Calculations on wurtzite-derived Mg2SbN3 (Cmc21) with DD-RSH-CAM with spin-orbit coupling yield a calculated excess of the least direct gap over the band gap by DD-RSH-CAM of 0.00 eV.
With DD-RSH-CAM, we obtain for MgCN2 (R-3m) a calculated excess of the least direct gap over the band gap by DD-RSH-CAM of 0.66 eV.
Calculations on ordered CaTe0.75Se0.25 (P-4m2) with DD-RSH-CAM with spin-orbit coupling yield a calculated excess of the least direct gap over the band gap by DD-RSH-CAM of 0.06 eV.
With DD-RSH-CAM with spin-orbit coupling, we obtain for RbLaNb2O7 (Imma) a calculated excess of the least direct gap over the band gap by DD-RSH-CAM of 0.02 eV.
Calculations on Sr4Al6WO16 (I-43m) with DD-RSH-CAM with spin-orbit coupling yield a calculated excess of the least direct gap over the band gap by DD-RSH-CAM of 0.00 eV.
Calculations on orthorhombic CaHfO3 (Pnma) with DD-RSH-CAM with spin-orbit coupling yield a calculated excess of the least direct gap over the band gap by DD-RSH-CAM of 0.00 eV.
With DD-RSH-CAM with spin-orbit coupling, we obtain for Ag2MgSiS4 (Pc) a calculated excess of the least direct gap over the band gap by DD-RSH-CAM of 0.12 eV.
Calculations on Mg2HgZn2Se5 (I-4m2) with DD-RSH-CAM with spin-orbit coupling yield a calculated excess of the least direct gap over the band gap by DD-RSH-CAM of 0.00 eV.
Calculations on defect chalcopyrite ZnGa2Te4 with DD-RSH-CAM with spin-orbit coupling yield a calculated excess of the least direct gap over the band gap by DD-RSH-CAM of 0.09 eV.
With DD-RSH-CAM with spin-orbit coupling, we obtain for half-Heusler TiPtGe (F-43m) a calculated excess of the least direct gap over the band gap by DD-RSH-CAM of 0.98 eV.
Calculations on MgSiAsP (I212121) with DD-RSH-CAM with spin-orbit coupling yield a calculated excess of the least direct gap over the band gap by DD-RSH-CAM of 0.00 eV.
With DD-RSH-CAM with spin-orbit coupling, we obtain for Li2CdSnS4 (Pmn21) a calculated excess of the least direct gap over the band gap by DD-RSH-CAM of 0.00 eV.
Calculations on Ca3Al3N5 (P-1) with DD-RSH-CAM yield a calculated excess of the least direct gap over the band gap by DD-RSH-CAM of 0.16 eV.
Calculations on Dy3GaO6 (Cmc21) with DD-RSH-CAM (remark: 4f levels left out) yield a calculated excess of the least direct gap over the band gap by DD-RSH-CAM of 0.13 eV.
Calculations on MgZn2Se3 (Cmc21) with DD-RSH-CAM with spin-orbit coupling yield a calculated excess of the least direct gap over the band gap by DD-RSH-CAM of 0.00 eV.
Calculations on MgZn2BeO4 (I-42m) with DD-RSH-CAM with spin-orbit coupling yield a calculated excess of the least direct gap over the band gap by DD-RSH-CAM of 0.00 eV.
With DD-RSH-CAM with spin-orbit coupling, we obtain for Ba2YGaTe5 (Cmc21) a calculated excess of the least direct gap over the band gap by DD-RSH-CAM of 0.00 eV.
Calculations on Sr2ScTaO6 (P21/c) with DD-RSH-CAM with spin-orbit coupling yield a calculated excess of the least direct gap over the band gap by DD-RSH-CAM of 0.04 eV.
Calculations on BaGa2SiS6 (P1) with DD-RSH-CAM with spin-orbit coupling yield a calculated excess of the least direct gap over the band gap by DD-RSH-CAM of 0.14 eV.
With DD-RSH-CAM with spin-orbit coupling, we obtain for Pb5Zr2Ti3O15 (Pmm2) a calculated excess of the least direct gap over the band gap by DD-RSH-CAM of 0.53 eV.
Calculations on YSbSe3 (P21/m) with DD-RSH-CAM with spin-orbit coupling yield a calculated excess of the least direct gap over the band gap by DD-RSH-CAM of 0.43 eV.
With DD-RSH-CAM, we obtain for BeAl2O4 (Pnma) a calculated excess of the least direct gap over the band gap by DD-RSH-CAM of 0.00 eV.
With DD-RSH-CAM with spin-orbit coupling, we obtain for SrAg2SnS4 (I222) a calculated excess of the least direct gap over the band gap by DD-RSH-CAM of 0.85 eV.
Calculations on Rb2SiAs2 (Ibam) with DD-RSH-CAM with spin-orbit coupling yield a calculated excess of the least direct gap over the band gap by DD-RSH-CAM of 0.42 eV.
Calculations on Hf(SO4)2 (Pnma) with DD-RSH-CAM with spin-orbit coupling yield a calculated excess of the least direct gap over the band gap by DD-RSH-CAM of 0.00 eV.